Relaxed structures from a DFT study of interstitial Ni at the Si core of the Frank partial of vacancy type in SiC (P63mc)

They can include metastable forms and reference structures, such as a clean host or a free molecule. Learned potentials proposed many of the starting structures, and made any amorphous part.

The defect in the dipole's cell (C360NiSi360), relaxed in r2SCAN:
721
Lattice="15.9459 -19.0004 0.0069 16.0182 19.0004 0.1043 0 0 12.3107" pbc="T T T"
Si 21.262 -10.884 0.049
C 15.93 -9.078 0.035
Si 14.173 -8.368 0.029
Si 19.468 -8.437 0.049
C 14.189 -6.491 0.048
C 21.25 -8.993 0.056
Si 24.793 -8.041 0.073
C 19.474 -6.551 0.064
C 24.795 -6.165 0.072
Si 15.974 -5.932 0.061
Si 21.227 -5.869 0.065
C 16.021 -4.062 0.087
C 21.239 -4.01 0.076
C 10.703 -3.708 0.064
Si 17.783 -3.439 0.084
Si 12.542 -3.337 0.092
C 17.854 -1.567 0.101
Si 16.116 -0.935 0.123
C 16.103 0.93 0.139
C 21.194 0.911 0.104
Si 19.482 1.552 0.112
C 8.982 2.864 0.118
C 14.283 3.41 0.142
C 19.475 3.424 0.109
Si 10.727 3.746 0.146
Si 21.237 3.987 0.097
Si 16.022 4.056 0.123
C 10.684 5.605 0.112
Si 7.115 5.746 0.069
C 21.269 5.849 0.095
C 16.004 5.93 0.107
Si 12.453 6.374 0.111
Si 17.766 6.568 0.098
C 7.124 7.655 0.069
C 12.464 8.254 0.096
C 17.764 8.462 0.087
Si 10.656 8.681 0.089
Si 15.989 9.074 0.089
C 10.658 10.566 0.075
C 12.682 -1.511 0.165
Si 10.973 -0.87 0.221
Si 14.373 1.55 0.175
C 11.035 0.919 0.278
Si 9.216 1.023 0.392
Ni 26.212 -1.077 0.664
Si 6.355 0.229 1.23
C 7.994 -3.32 1.413
Si 4.458 -2.308 1.434
C 4.493 -0.358 1.363
C 16.785 -16.755 1.497
C 18.617 -14.202 1.532
C 13.221 -14.055 1.528
Si 15.026 -13.497 1.533
C 9.725 -11.106 1.535
Si 13.28 -10.826 1.549
C 7.942 -8.389 1.513
Si 11.509 -8.149 1.547
C 6.162 -5.676 1.488
Si 7.967 -5.226 1.471
C 2.63 -2.904 1.468
Si 0.805 0.322 1.462
C 6.347 2.285 1.486
Si 2.667 2.877 1.487
Si 20.405 -13.518 1.555
C 15.035 -11.578 1.553
C 20.399 -11.588 1.579
Si 18.604 -10.998 1.567
C 18.594 -9.099 1.582
C 13.261 -8.934 1.561
C 23.922 -8.746 1.608
Si 16.824 -8.46 1.578
Si 22.119 -8.297 1.597
C 16.837 -6.571 1.597
C 22.125 -6.42 1.605
C 11.514 -6.266 1.56
Si 18.602 -5.94 1.604
Si 13.333 -5.833 1.589
Si 23.876 -5.682 1.609
C 18.635 -4.068 1.621
C 13.39 -3.984 1.626
C 23.866 -3.826 1.61
Si 15.174 -3.419 1.63
Si 20.383 -3.41 1.619
Si 9.813 -3.012 1.606
Si 25.537 -2.964 1.641
C 29.128 -2.949 1.618
C 20.46 -1.55 1.629
Si 23.93 -0.955 1.563
Si 18.703 -0.937 1.644
C 30.909 -0.312 1.599
C 23.838 0.845 1.616
Si 22.046 1.473 1.639
C 27.321 2.479 1.629
Si 29.184 3.011 1.623
Si 8.034 3.307 1.633
C 22.079 3.329 1.635
Si 23.866 3.781 1.625
Si 18.628 4.055 1.649
C 8.026 5.219 1.619
C 23.921 5.634 1.626
C 18.633 5.931 1.638
Si 25.744 5.992 1.632
Si 9.773 6.097 1.644
Si 15.121 6.535 1.645
Si 20.41 6.506 1.632
C 9.793 7.983 1.63
Si 7.978 8.374 1.61
C 15.119 8.422 1.631
C 20.413 8.39 1.623
Si 23.989 8.72 1.625
Si 13.326 8.939 1.632
Si 18.652 9.074 1.624
C 13.316 10.841 1.619
C 18.639 10.974 1.613
Si 11.508 11.296 1.614
Si 22.199 11.412 1.611
Si 16.857 11.629 1.614
C 11.492 13.22 1.609
C 16.841 13.552 1.604
Si 13.225 14.073 1.611
Si 18.639 14.17 1.593
Si 14.989 16.746 1.597
C 15.265 -1.555 1.665
Si 13.54 -0.915 1.7
Si 27.395 0.519 1.652
C 13.555 0.926 1.728
C 18.652 0.927 1.657
Si 16.928 1.561 1.676
C 11.671 3.322 1.695
C 16.881 3.439 1.663
Si 13.402 3.989 1.679
C 13.366 5.842 1.653
C 9.943 -1.179 1.791
Si 11.818 1.507 1.791
C 8.758 -0.071 2.042
C 7.279 -0.563 2.614
Si 7.179 -2.513 2.908
Si 3.571 0.304 2.938
Si 15.88 -16.096 3.044
C 8.828 -5.951 3.028
Si 5.311 -4.95 3.02
C 5.344 -3.005 2.982
C 1.727 -0.327 2.987
C 3.587 2.236 3.016
Si 5.404 2.908 3.035
C 14.048 -16.694 3.05
C 15.913 -14.174 3.067
Si 17.713 -13.556 3.075
Si 12.374 -13.303 3.073
C 17.714 -11.639 3.1
C 12.38 -11.389 3.084
Si 15.938 -10.973 3.096
Si 21.262 -10.883 3.124
Si 10.632 -10.572 3.075
C 15.931 -9.078 3.111
C 21.25 -8.993 3.129
C 10.596 -8.68 3.08
Si 14.173 -8.368 3.105
Si 19.468 -8.436 3.125
Si 24.794 -8.039 3.147
Si 8.843 -7.851 3.051
C 14.189 -6.49 3.125
C 19.476 -6.55 3.14
C 24.797 -6.162 3.147
Si 15.975 -5.931 3.138
Si 21.229 -5.868 3.147
Si 10.656 -5.573 3.098
C 10.703 -3.708 3.142
C 5.381 4.871 3.086
Si 7.115 5.747 3.146
C 7.124 7.655 3.146
Si 19.536 11.583 3.15
C 14.149 13.487 3.15
C 19.527 13.504 3.135
Si 15.932 14.182 3.143
C 15.911 16.112 3.133
Si 17.735 16.748 3.112
Si 26.519 -5.273 3.161
C 16.021 -4.062 3.165
C 21.245 -4.008 3.155
Si 17.784 -3.439 3.164
Si 12.542 -3.337 3.17
Si 22.979 -3.328 3.17
C 26.495 -3.327 3.168
Si 28.179 -2.334 3.156
C 17.856 -1.567 3.185
C 12.682 -1.511 3.243
C 23.117 -1.472 3.173
Si 16.118 -0.935 3.204
Si 21.316 -0.923 3.177
C 28.145 -0.269 3.19
Si 30.014 0.359 3.162
C 16.104 0.929 3.223
C 21.211 0.909 3.184
Si 19.494 1.548 3.194
C 8.982 2.864 3.196
C 24.681 3.133 3.195
Si 26.518 3.316 3.185
C 14.283 3.41 3.221
C 19.479 3.421 3.186
Si 10.727 3.745 3.224
Si 21.241 3.983 3.179
Si 16.023 4.056 3.203
C 26.598 5.239 3.169
C 10.684 5.605 3.189
C 21.27 5.847 3.168
C 16.004 5.93 3.185
Si 23.069 6.326 3.168
Si 12.453 6.374 3.189
Si 17.766 6.568 3.177
C 23.072 8.203 3.164
C 12.463 8.254 3.173
C 17.765 8.462 3.165
Si 10.656 8.681 3.167
Si 21.318 8.953 3.161
Si 15.989 9.074 3.167
C 10.659 10.566 3.153
C 21.301 10.845 3.152
C 15.973 10.978 3.156
Si 14.174 11.547 3.157
Si 10.973 -0.87 3.299
Si 14.374 1.55 3.256
C 11.035 0.919 3.356
Si 24.282 1.36 3.398
Si 9.216 1.023 3.47
Si 6.354 0.229 4.308
C 4.493 -0.358 4.441
Si 7.967 -5.226 4.549
C 7.994 -3.319 4.49
C 2.63 -2.904 4.546
Si 4.458 -2.307 4.513
Si 0.807 0.323 4.544
C 16.788 -16.754 4.575
C 18.618 -14.2 4.61
C 13.234 -14.038 4.606
Si 15.031 -13.488 4.611
Si 20.405 -13.518 4.632
C 15.04 -11.571 4.631
C 9.73 -11.096 4.612
Si 18.605 -10.997 4.645
Si 13.283 -10.823 4.626
C 13.262 -8.931 4.638
C 7.942 -8.387 4.591
Si 11.509 -8.148 4.624
C 11.514 -6.266 4.637
C 6.162 -5.675 4.565
C 6.346 2.285 4.564
Si 2.667 2.878 4.565
C 20.399 -11.588 4.655
C 18.594 -9.098 4.659
C 23.922 -8.746 4.685
Si 16.825 -8.459 4.655
Si 22.114 -8.307 4.676
C 16.838 -6.57 4.674
C 22.114 -6.44 4.684
Si 18.603 -5.939 4.681
Si 13.333 -5.833 4.666
Si 23.862 -5.718 4.694
C 18.637 -4.068 4.698
C 13.39 -3.984 4.704
C 23.842 -3.905 4.696
Si 15.174 -3.419 4.708
Si 20.386 -3.409 4.699
Si 9.812 -3.012 4.684
Si 25.483 -2.974 4.704
C 29.12 -2.938 4.69
C 15.265 -1.555 4.744
C 20.471 -1.553 4.714
Si 24.215 -1.099 4.69
Si 18.714 -0.937 4.724
C 30.926 -0.309 4.683
C 25.295 0.442 4.679
Si 27.203 0.539 4.703
C 18.67 0.926 4.738
Si 22.166 1.517 4.689
C 27.373 2.522 4.701
Si 29.19 3.028 4.7
Si 8.034 3.307 4.71
C 16.885 3.438 4.741
C 22.082 3.374 4.719
Si 23.868 3.827 4.732
Si 18.635 4.052 4.73
C 8.026 5.218 4.697
C 23.927 5.667 4.716
C 13.366 5.841 4.73
C 18.635 5.929 4.717
Si 25.751 6.006 4.714
Si 9.773 6.097 4.721
Si 15.121 6.534 4.723
Si 20.412 6.501 4.711
C 9.794 7.982 4.707
Si 7.979 8.374 4.687
C 15.119 8.422 4.709
C 20.414 8.387 4.701
Si 23.99 8.722 4.704
Si 13.326 8.939 4.71
Si 18.653 9.073 4.702
C 13.316 10.84 4.697
C 18.639 10.973 4.691
Si 11.509 11.297 4.693
Si 22.199 11.414 4.689
Si 16.857 11.629 4.692
C 11.496 13.216 4.688
C 16.841 13.552 4.682
Si 13.221 14.085 4.688
Si 18.639 14.171 4.672
Si 14.984 16.751 4.675
Si 13.54 -0.916 4.779
C 13.556 0.926 4.808
Si 16.941 1.561 4.756
C 11.671 3.321 4.773
Si 13.402 3.989 4.757
C 9.942 -1.179 4.868
Si 11.819 1.506 4.869
C 8.757 -0.071 5.119
C 7.279 -0.563 5.692
Si 7.178 -2.512 5.986
Si 3.57 0.305 6.017
C 14.049 -16.692 6.126
Si 15.877 -16.098 6.121
C 15.915 -14.173 6.144
Si 12.384 -13.292 6.149
Si 8.844 -7.849 6.129
C 8.828 -5.95 6.105
Si 5.311 -4.949 6.098
C 5.344 -3.004 6.06
C 1.728 -0.326 6.068
C 3.587 2.237 6.094
Si 5.403 2.908 6.113
Si 17.713 -13.556 6.153
C 17.716 -11.638 6.178
C 12.385 -11.38 6.163
Si 15.941 -10.97 6.173
Si 21.261 -10.886 6.203
Si 10.636 -10.567 6.154
C 15.932 -9.075 6.189
C 21.248 -8.998 6.209
C 10.597 -8.676 6.158
Si 14.173 -8.367 6.183
Si 19.468 -8.436 6.204
Si 24.796 -8.044 6.228
C 14.19 -6.489 6.203
C 19.475 -6.549 6.218
C 24.8 -6.175 6.229
Si 15.976 -5.931 6.216
Si 21.23 -5.867 6.224
Si 10.656 -5.572 6.176
Si 26.518 -5.264 6.234
C 16.023 -4.062 6.242
C 21.246 -4.004 6.233
C 10.703 -3.708 6.219
Si 17.786 -3.439 6.241
Si 12.542 -3.337 6.247
Si 22.984 -3.318 6.231
C 26.493 -3.333 6.232
Si 28.165 -2.329 6.227
C 23.151 -1.428 6.227
Si 21.35 -0.905 6.243
C 28.093 -0.271 6.223
Si 29.976 0.354 6.219
C 24.719 3.105 6.238
Si 26.546 3.332 6.243
C 5.381 4.871 6.163
C 26.608 5.257 6.248
Si 7.115 5.746 6.224
Si 23.068 6.337 6.25
C 7.124 7.654 6.223
C 23.071 8.211 6.244
C 17.764 8.462 6.243
Si 10.657 8.68 6.245
Si 21.317 8.956 6.239
Si 15.989 9.075 6.245
C 10.661 10.562 6.231
C 21.3 10.847 6.229
C 15.972 10.979 6.233
Si 14.174 11.549 6.234
Si 19.536 11.584 6.228
C 14.148 13.491 6.226
C 19.527 13.505 6.213
Si 15.93 14.184 6.22
C 15.908 16.113 6.211
Si 17.733 16.748 6.19
C 17.86 -1.567 6.261
C 12.68 -1.512 6.32
Si 16.121 -0.936 6.281
C 16.112 0.928 6.301
C 21.273 0.917 6.253
Si 24.481 1.257 6.29
Si 14.379 1.549 6.333
Si 19.538 1.543 6.268
C 8.982 2.864 6.274
C 14.285 3.409 6.298
C 19.485 3.418 6.266
Si 10.727 3.745 6.301
Si 21.246 3.978 6.263
Si 16.024 4.055 6.28
C 10.683 5.605 6.267
C 21.272 5.848 6.252
C 16.004 5.929 6.262
Si 12.453 6.373 6.266
Si 17.766 6.568 6.254
C 12.465 8.252 6.251
Si 10.972 -0.87 6.376
C 11.033 0.918 6.434
Si 9.215 1.023 6.547
Si 6.354 0.229 7.386
C 4.493 -0.358 7.519
C 6.162 -5.675 7.643
Si 7.967 -5.226 7.627
C 7.994 -3.319 7.568
C 2.63 -2.904 7.624
Si 4.458 -2.307 7.59
Si 0.795 0.323 7.618
C 6.346 2.285 7.642
Si 2.665 2.877 7.642
C 16.785 -16.754 7.653
C 18.617 -14.201 7.688
C 13.238 -14.034 7.683
Si 15.033 -13.486 7.688
Si 20.405 -13.519 7.71
C 15.042 -11.569 7.708
C 20.399 -11.589 7.734
C 9.73 -11.093 7.69
Si 18.605 -10.997 7.723
Si 13.286 -10.82 7.704
C 18.594 -9.098 7.737
C 13.262 -8.929 7.717
Si 16.825 -8.458 7.734
C 7.943 -8.383 7.668
Si 11.509 -8.147 7.703
C 11.514 -6.265 7.716
Si 13.333 -5.833 7.744
Si 18.639 14.171 7.749
Si 14.976 16.753 7.749
C 23.921 -8.75 7.763
Si 22.114 -8.308 7.752
C 16.838 -6.569 7.752
C 22.114 -6.441 7.761
Si 18.604 -5.938 7.759
Si 23.861 -5.713 7.764
C 18.639 -4.066 7.776
C 13.39 -3.984 7.781
C 23.841 -3.895 7.767
Si 15.173 -3.419 7.785
Si 20.389 -3.402 7.773
Si 9.813 -3.012 7.762
Si 25.485 -2.963 7.767
C 29.113 -2.935 7.766
C 15.263 -1.556 7.818
C 20.483 -1.543 7.781
Si 24.227 -1.075 7.762
Si 18.724 -0.936 7.796
C 30.903 -0.308 7.753
C 25.355 0.442 7.76
Si 27.221 0.53 7.762
C 18.69 0.926 7.81
Si 22.252 1.478 7.801
Si 16.954 1.561 7.83
C 27.381 2.53 7.775
Si 29.192 3.031 7.773
Si 8.033 3.307 7.788
C 22.103 3.346 7.791
C 16.886 3.438 7.818
Si 23.884 3.8 7.777
Si 13.402 3.989 7.834
Si 18.635 4.05 7.803
C 8.025 5.218 7.775
C 23.934 5.652 7.781
C 13.366 5.841 7.808
C 18.634 5.929 7.793
Si 25.754 6.008 7.786
Si 9.773 6.096 7.799
Si 15.121 6.534 7.8
Si 20.41 6.506 7.785
C 9.794 7.981 7.785
Si 7.979 8.372 7.765
C 15.119 8.422 7.786
C 20.412 8.391 7.778
Si 23.991 8.728 7.781
Si 13.326 8.939 7.786
Si 18.652 9.075 7.779
C 13.316 10.84 7.773
C 18.639 10.975 7.769
Si 11.508 11.298 7.769
Si 22.199 11.415 7.766
Si 16.857 11.63 7.77
C 11.495 13.215 7.764
C 16.841 13.552 7.759
Si 13.217 14.087 7.763
C 9.942 -1.18 7.946
Si 13.538 -0.916 7.854
C 13.555 0.926 7.882
Si 11.818 1.506 7.946
C 11.671 3.321 7.85
C 8.757 -0.071 8.197
C 7.279 -0.563 8.77
C 5.344 -3.005 9.138
Si 7.179 -2.513 9.063
C 1.722 -0.327 9.142
Si 3.568 0.304 9.093
C 14.046 -16.693 9.205
Si 15.876 -16.098 9.198
C 15.914 -14.174 9.223
Si 17.712 -13.557 9.231
Si 12.383 -13.294 9.224
C 12.385 -11.382 9.24
Si 10.635 -10.568 9.231
C 10.597 -8.677 9.237
Si 8.844 -7.849 9.208
C 8.828 -5.95 9.184
Si 5.311 -4.949 9.175
Si 24.469 1.26 9.21
C 3.586 2.236 9.172
Si 5.403 2.907 9.191
C 5.381 4.871 9.242
C 17.715 -11.638 9.256
Si 15.94 -10.97 9.252
Si 21.261 -10.886 9.281
C 15.931 -9.076 9.268
C 21.248 -8.999 9.287
Si 14.173 -8.367 9.262
Si 19.468 -8.437 9.281
Si 24.796 -8.044 9.303
C 14.189 -6.49 9.281
C 19.475 -6.55 9.296
C 24.799 -6.174 9.302
Si 15.975 -5.932 9.294
Si 21.229 -5.868 9.299
Si 10.656 -5.572 9.254
Si 26.516 -5.265 9.305
C 16.021 -4.062 9.319
C 21.243 -4.004 9.309
C 10.703 -3.708 9.297
Si 17.783 -3.439 9.316
Si 12.542 -3.337 9.325
Si 22.98 -3.319 9.3
C 26.489 -3.331 9.306
Si 28.161 -2.33 9.303
C 17.852 -1.567 9.329
C 23.143 -1.43 9.296
Si 21.341 -0.905 9.322
C 28.085 -0.271 9.306
Si 29.971 0.354 9.296
C 21.27 0.918 9.348
Si 19.535 1.545 9.349
C 24.713 3.102 9.313
Si 26.542 3.332 9.31
C 19.483 3.42 9.34
Si 21.244 3.981 9.321
C 26.606 5.255 9.324
C 10.684 5.605 9.345
Si 7.115 5.746 9.302
C 21.271 5.849 9.32
C 16.004 5.93 9.339
Si 23.068 6.337 9.313
Si 12.453 6.373 9.344
Si 17.766 6.568 9.33
C 7.124 7.654 9.302
C 23.072 8.211 9.316
C 12.465 8.252 9.328
C 17.764 8.462 9.32
Si 10.657 8.679 9.322
Si 21.317 8.956 9.315
Si 15.989 9.075 9.322
C 10.661 10.562 9.308
C 21.3 10.847 9.307
C 15.972 10.979 9.311
Si 14.174 11.547 9.309
Si 19.536 11.584 9.305
C 14.148 13.489 9.3
C 19.527 13.505 9.29
Si 15.93 14.183 9.296
C 15.907 16.113 9.285
Si 17.732 16.748 9.266
C 12.681 -1.512 9.397
Si 16.117 -0.936 9.353
C 16.109 0.929 9.37
Si 14.377 1.55 9.407
C 8.982 2.864 9.351
C 14.284 3.41 9.375
Si 10.727 3.745 9.379
Si 16.023 4.055 9.356
Si 10.972 -0.87 9.454
C 11.034 0.919 9.511
Si 9.215 1.023 9.625
Si 6.354 0.229 10.463
C 7.994 -3.32 10.646
C 4.492 -0.358 10.596
C 16.783 -16.756 10.731
C 7.942 -8.388 10.746
C 6.162 -5.676 10.721
Si 7.967 -5.226 10.705
C 2.629 -2.904 10.7
Si 4.458 -2.308 10.667
Si 0.8 0.323 10.695
C 6.346 2.284 10.719
Si 2.665 2.877 10.72
C 18.616 -14.202 10.766
C 13.232 -14.042 10.761
Si 15.029 -13.491 10.765
Si 20.405 -13.518 10.789
C 15.039 -11.573 10.786
C 20.399 -11.588 10.813
C 9.73 -11.098 10.768
Si 18.604 -10.998 10.801
Si 13.283 -10.824 10.783
C 18.594 -9.099 10.815
C 13.262 -8.932 10.795
C 23.921 -8.746 10.841
Si 16.824 -8.46 10.812
Si 22.113 -8.308 10.829
Si 11.509 -8.148 10.781
C 16.837 -6.571 10.831
C 22.112 -6.441 10.837
C 11.514 -6.266 10.794
Si 18.602 -5.94 10.836
Si 13.333 -5.833 10.822
Si 23.859 -5.719 10.836
C 23.835 -3.905 10.839
Si 20.38 -3.409 10.846
Si 9.813 -3.012 10.839
Si 25.473 -2.979 10.829
C 29.122 -2.947 10.834
C 20.448 -1.553 10.842
Si 24.185 -1.103 10.835
C 30.904 -0.312 10.828
C 25.266 0.439 10.849
Si 27.186 0.554 10.814
C 27.365 2.521 10.849
Si 29.186 3.025 10.847
Si 23.864 3.826 10.827
C 23.926 5.666 10.846
Si 7.979 8.374 10.843
C 18.639 10.973 10.846
Si 11.507 11.296 10.846
Si 22.199 11.413 10.844
Si 16.857 11.629 10.847
C 11.492 13.218 10.842
C 16.841 13.552 10.836
Si 13.222 14.076 10.837
Si 18.639 14.17 10.826
Si 14.984 16.748 10.824
C 18.633 -4.069 10.853
C 13.39 -3.984 10.859
Si 15.174 -3.419 10.862
C 15.265 -1.555 10.896
Si 13.54 -0.915 10.932
Si 18.7 -0.936 10.865
C 18.663 0.927 10.882
Si 22.14 1.525 10.915
Si 16.936 1.562 10.903
Si 8.034 3.307 10.866
C 11.671 3.322 10.928
C 16.883 3.439 10.894
C 22.076 3.379 10.864
Si 13.402 3.989 10.911
Si 18.632 4.054 10.877
C 8.025 5.218 10.853
C 13.366 5.841 10.885
C 18.635 5.931 10.87
Si 25.75 6.003 10.861
Si 9.773 6.097 10.877
Si 15.121 6.535 10.877
Si 20.412 6.502 10.861
C 9.794 7.982 10.863
C 15.119 8.422 10.864
C 20.414 8.388 10.856
Si 23.99 8.721 10.858
Si 13.326 8.939 10.864
Si 18.653 9.073 10.856
C 13.315 10.841 10.851
C 9.943 -1.179 11.024
C 13.555 0.926 10.958
Si 11.818 1.507 11.023
C 8.758 -0.071 11.275
C 7.279 -0.563 11.847
Si 7.178 -2.513 12.141
Si 24.265 1.367 12.142
C 5.344 -3.005 12.215
C 1.725 -0.327 12.219
Si 3.57 0.304 12.17
C 3.587 2.236 12.249
C 14.034 -16.704 12.283
Si 15.876 -16.101 12.277
C 15.91 -14.178 12.3
Si 17.711 -13.558 12.309
Si 12.374 -13.305 12.302
C 17.713 -11.64 12.334
C 12.38 -11.39 12.318
Si 15.938 -10.974 12.329
Si 10.632 -10.572 12.31
C 10.596 -8.68 12.315
Si 8.843 -7.851 12.285
C 8.828 -5.951 12.261
Si 10.656 -5.573 12.332
Si 5.311 -4.95 12.253
C 23.053 -1.47 12.323
Si 5.404 2.907 12.268
C 5.381 4.871 12.319
Si 17.734 16.747 12.344
Si 26.512 -5.284 12.385
Si 22.967 -3.325 12.363
C 26.491 -3.331 12.373
Si 28.204 -2.395 12.383
Si 21.28 -0.922 12.376
C 28.085 -0.276 12.35
Si 30 0.349 12.374
C 24.679 3.133 12.359
Si 26.516 3.309 12.379
C 26.597 5.235 12.405
Si 23.068 6.326 12.397
C 23.072 8.202 12.397
Si 21.317 8.953 12.394
C 21.301 10.845 12.384
C 15.972 10.978 12.389
Si 14.174 11.547 12.388
Si 19.536 11.583 12.383
C 14.148 13.488 12.38
C 19.527 13.504 12.368
Si 15.932 14.181 12.374
C 15.909 16.112 12.363
